Computed values

Calculations on BeMg2O3 [Imm2] with DFT (PBEsol) yield a formation energy of -2.60 eV per atom.
Calculations on Ga$_4$As$_3$Sb [P3m1, No. 156] with PBEsol+D3(BJ) yield a formation energy of -0.18 eV per atom.
Calculations on Ge$_2$S$_3$ [R$\bar{3}$, No. 148] with r²SCAN+rVV10 (remark: doubtful: two programs disagree under rVV10) yield a lattice constant c of 19.85 Å.
With TPSSh, we obtain for LiH [R3m] a calculated band gap of 4.29 eV.
With DFT (PBEsol), we obtain for TiCu2 [P6/mmm] (on the lattice of TiAg2) a lowest optical phonon at the zone centre (negative if imaginary) of 79.02 cm⁻¹.
Calculations on CaHgNi$_4$ [F$\bar{4}$3m, No. 216] with PET-OMat-S (machine-learned potential) yield a volume of 14.6 Å³ per atom.
Calculations on ScOBr [Imma, No. 74] with rVV10 yield a lowest optical phonon at the zone centre (negative if imaginary) of 42.27 cm⁻¹.
With MACE-MPA-0 (machine-learned potential), we obtain for Be$_4$S$_3$O [Amm2, No. 38] a volume of 12.9 Å³ per atom.
With optB88-vdW, we obtain for YHfAg$_4$ [Cmmm, No. 65] a density of states within about 0.2 eV of the Fermi level of 0.401 states/eV per atom.
With DFT (PBEsol), we obtain for In4Te3S [Pm] a volume of 28.6 Å³ per atom.
Calculations on TiPtSTe$_3$ [Pm, No. 6] with OFR2 yield a density of states within about 0.2 eV of the Fermi level of 0.172 states/eV per atom.
Calculations on Co$_4$Ni$_2$Al$_3$In$_3$ [I4/mmm, No. 139] with AM05 (remark: doubtful: it includes the strain energy of another functional's geometry) yield a formation energy of -0.24 eV per atom.
With r2SCAN meta-GGA, we obtain for CsKRb$_2$Mg$_4$P$_4$ [I4mm, No. 107] (under biaxial strain of +1% in the (100) plane) a lattice constant c of 16.26 Å, a density of 2.835 g/cm³, a mean distance to the nearest neighbour of 2.924 Å, a shortest distance from Rb to its first shell of neighbours of 3.488 Å, a longest distance from Rb to its first shell of neighbours of 4.507 Å and a strain normal to the (100) plane of -0.306 %.
With PET-OMat-S (machine-learned potential), we obtain for TaCu$_2$In [Fm$\bar{3}$m, No. 225] a lowest optical phonon at the zone centre (negative if imaginary) of 133.2 cm⁻¹.
Calculations on Sr$_2$Cr$_2$OS$_2$F$_2$ [I4/mmm, No. 139] (under 12 GPa) with PBEsol+DMFT yield a largest lasting moment of a d shell in the paramagnet of 3.770 μB and a largest instantaneous moment of a d shell of 3.853 μB.
Calculations on MgSnPBi [I2$_1$2$_1$2$_1$, No. 24] with r2SCAN meta-GGA yield a volume of 30.3 Å³ per atom.
Calculations on HfNbCu$_2$Si$_4$ [P4mm, No. 99] with r²SCAN+SOC yield a density of states within about 0.2 eV of the Fermi level of 0.179 states/eV per atom.
With r²SCAN+D4, we obtain for MgCdZnO$_3$ [P$\bar{3}$m1, No. 164] (ε_[0001] = -2%, uniaxial) an energy relative to the unstrained cell of 3.240 meV/atom and a uniaxial stress, positive in tension of -4.842 GPa.
With DFT (PBEsol), we obtain for HfSnGe$_2$O$_8$ [I$\bar{4}$, No. 82] an elastic constant C33 of 278.3 GPa, an elastic constant C44 of 54.51 GPa, a Poisson's ratio (Hill average) of 0.340, a longitudinal speed of sound in a polycrystal of 6.378 km/s, a transverse speed of sound in a polycrystal of 3.141 km/s and an elastic Debye temperature of 481.9 K.
With DFT (PBEsol), we obtain for K$_5$CuSb$_2$ [R$\bar{3}$m, No. 166] a lowest optical phonon at the zone centre (negative if imaginary) of 36.90 cm⁻¹, a mean lattice thermal conductivity at 300 K of 0.447 W/(m K), a lattice thermal conductivity across the c axis at 300 K of 0.441 W/(m K), a lattice thermal conductivity along the c axis at 300 K of 0.460 W/(m K) and a mean lattice thermal conductivity at 300 K with a single isotope of each element of 0.448 W/(m K).
With DFT (PBEsol), we obtain for Cu2CdSnSeTe3 [Cm] (+3% uniaxial strain along [010]) a volume of 28.3 Å³ per atom.
Calculations on CaSiAs$_2$ [I$\bar{4}$2d, No. 122] with DFT-LDA yield a volume of 22.8 Å³ per atom.
With r2SCAN meta-GGA, we obtain for La$_2$Ni$_2$GaAs [P$\bar{6}$m2, No. 187] a density of states within about 0.2 eV of the Fermi level of 0.733 states/eV per atom, a Drude plasma energy (mean over directions) of 3.293 eV, a Drude plasma energy (in the basal plane) of 3.759 eV, a Drude plasma energy (along c) of 2.067 eV, a resistivity times mean free path, ρλ (mean over directions) of 16.95 10⁻¹⁶ Ω m² and a resistivity times mean free path, ρλ (in the basal plane) of 14.53 10⁻¹⁶ Ω m².
With r2SCAN meta-GGA, we obtain for TaAu$_5$ [C2/m, No. 12] (under 12 GPa) a density of states within about 0.2 eV of the Fermi level of 0.405 states/eV per atom.